Computed values

Calculations on a NiPdCaP2(1 0 0) slab (I-4m2) (6.0 Å thick film) with r²SCAN yield a mean nearest-neighbour distance of 2.411 angstrom, a slab thickness between the outermost nuclei of 4.335 angstrom and a closest atom–atom distance of 2.220 angstrom.

Calculations on a NiSrSi2(10-10) slab (R-3m) (5.6 Å thick film) with TM (remark: doubtful) yield a mean density of states in a window of roughly ±0.2 eV centred on EF of 0.421 states/eV per atom.

Calculations on an Al2Ga2PSb3(0 1 0) slab (Cm) (4.2 Å thick film) with HSE06 yield a calculated lowest direct band-gap energy E_dir of 2.149 eV.

Calculations on the neutral point defect Li_Al (site 1 of 2) in montebrasite (LiHAlPO5) (simulation box of 36 atoms) with LDA yield a net spin magnetization integrated over the cell of 2.001 μB and a largest local magnetic moment (spin contribution) of 0.158 μB.

Calculations on the neutral point defect Vac_Mg (next to 3 Se and 1 Te) in Cd3MgSe2Te2 (P3m1) (48-atom supercell, elemental reference states) with r2SCAN+D3(BJ)-ATM yield an E_form of 4.91 eV.

Calculations on the point defect Ga_Cd in Cd3BeSe4 (P-43m) (1 of 12 replaced) with r²SCAN yield a cell parameter a of 5.881 angstrom, an average distance from the impurity site to the 4 nearest atoms of 2.562 angstrom and a volume change per atom of -0.066 %.

Calculations on a MoHfGe(1 0 0) slab (Pnma) (13.9 Å thick film) with HSE12s yield a workfunction of 3.12 eV.

With SevenNet-l3i5 (machine-learned potential), we obtain for a neutral V vacancy in VNiP (P-62m) (27-atom cell, from the pure elements) an E_form of 0.97 eV.